Calculations on tricarbonyl(trimethylenemethane)ruthenium adsorbed on a full inhibitor layer of p-toluidine (bound by toluidine → C7H8N* + ½ H2; 1.9 per nm²) on clean Ru(0001) (A = 1.57 nm² per cell) with transition-state theory on optB88-vdW//r2SCAN+rVV10 (remark: not checked against measurements; it binds more strongly between the inhibitors; rates may be too high at low temperature; with estimated vibrations) yield an Arrhenius E_des for intact molecular desorption at 250 °C of 0.51 eV, a base-10 logarithm of the rate constant for desorption of the intact molecule in s⁻¹ at 150 °C of 11.4 and a base-10 logarithm of the rate constant for desorption of the intact molecule in s⁻¹ at 250 °C of 12.6.

With transition-state theory on optB88-vdW//r2SCAN+rVV10, we obtain for the reaction Ru(chd)(CO)3 → Ru(chd)(CO)2* + CO* (Ru(chd)(CO)3 = tricarbonyl(1,3-cyclohexadiene)ruthenium) at a full inhibitor layer of aniline (bound by aniline → C6H6N* + ½ H2; 5.4 per nm²), less one molecule per cell, on clean Cu(111) (1.48 nm² supercell, gas pressure 10 Pa) (remark: not checked against measurements; from a constrained structure, not a true saddle; with estimated vibrations) an Arrhenius activation energy at 250 °C, relative to the adsorbed state of 2.83 eV, a log10 of the first-order rate constant for reaction of the adsorbed species, in s⁻¹, at 250 °C of -14.7 and a base-10 logarithm of the reactive sticking coefficient, 250 °C of -27.5.